First-principles data

## monoclinic GeSc3 (P21/m)
r2SCAN meta-GGA results
formation energy per atom: -0.49 eV per atom

## rhombohedral FeMgMnS3 (R3m)
r2SCAN+rVV10 results
formation energy per atom: -1.07 eV per atom

## monoclinic As6MoSn3 (P21)
r2SCAN+rVV10 results
formation energy per atom: -0.06 eV per atom

## trigonal GaSi3 (P-3m1), spin polarisation off
r2SCAN meta-GGA results
formation energy per atom: 0.03 eV per atom

## Nb15Ga (Pm-3m), no spin
r2SCAN meta-GGA results
formation energy per atom: -0.04 eV per atom

## cubic Ba2O6PoZr (Fm-3m)
r2SCAN meta-GGA results
formation energy per atom: -2.75 eV per atom

## monoclinic I5YYb (P21/c)
r2SCAN+rVV10 results
formation energy per atom: -1.61 eV per atom

## Cu4O3 (I41/amd)
r2SCAN+U+rVV10 results
formation energy per atom: -0.70 eV per atom

## tetragonal AlFeMn (P4/mmm)
r2SCAN meta-GGA results
formation energy per atom: -0.14 eV per atom

## triclinic AlLa2Se5 (P1)
r2SCAN+rVV10 results
formation energy per atom: -1.76 eV per atom

## triclinic B2BiSe6 (P-1)
r2SCAN+rVV10 results
formation energy per atom: -0.09 eV per atom

## cubic AuSbSr (F-43m)
r2SCAN+rVV10 results
formation energy per atom: -0.85 eV per atom

## trigonal AlMnO6ScY (P31m)
r2SCAN meta-GGA results
formation energy per atom: -3.28 eV per atom

## trigonal Au2GeMoO6 (P3)
r2SCAN meta-GGA results
formation energy per atom: -1.28 eV per atom

## trigonal Fe7GeNb4 (P-3m1)
r2SCAN meta-GGA results
formation energy per atom: -0.13 eV per atom

## SnS3 (P21/m)
r2SCAN+rVV10 results
formation energy per atom: -0.37 eV per atom

## tetragonal AlInO5Sr2 (I4/mmm)
r2SCAN meta-GGA results
formation energy per atom: -2.73 eV per atom

## AuGaTe2 (I-42m)
r2SCANh results
formation energy per atom: -0.29 eV per atom

## orthorhombic AgO5V2 (Pnma)
r2SCAN+U results
formation energy per atom: -2.00 eV per atom

## hexagonal InPt2Sb (P-6m2)
r2SCAN+rVV10 results
formation energy per atom: -0.56 eV per atom

## monoclinic CdI2O (C2/c)
r2SCAN+rVV10 results
formation energy per atom: -0.64 eV per atom

## orthorhombic Cu2GeMnO4 (Pmn21)
r2SCAN+U results
formation energy per atom: -1.37 eV per atom

## monoclinic Fe11O16 (Cc)
r2SCAN+U results
formation energy per atom: -1.62 eV per atom

## hexagonal Se5Sn3 (P-6m2)
r2SCAN+rVV10 results
formation energy per atom: -0.32 eV per atom

## monoclinic BaCo2N2Sn (P21/c)
r2SCAN meta-GGA results
formation energy per atom: -0.34 eV per atom

## monoclinic CdS3Te (P21/c)
r2SCAN meta-GGA results
formation energy per atom: -0.26 eV per atom

## cubic radium iodide (RaI2) (Fm-3m)
r2SCAN meta-GGA results
formation energy per atom: -2.05 eV per atom

## HfO(CO3) (P21/c), no spin
r2SCAN+rVV10 results
formation energy per atom: -2.54 eV per atom

## Mo5O12 (Ia-3d)
r2SCAN+U results
formation energy per atom: -1.93 eV per atom

## monoclinic AlLa2O4 (P21/c)
r2SCAN meta-GGA results
formation energy per atom: -3.44 eV per atom

## triclinic MnOS3Sr2 (P-1)
r2SCAN meta-GGA results
formation energy per atom: -2.00 eV per atom

## orthorhombic AlLaO6SrTc (Pmma)
r2SCAN meta-GGA results
formation energy per atom: -2.99 eV per atom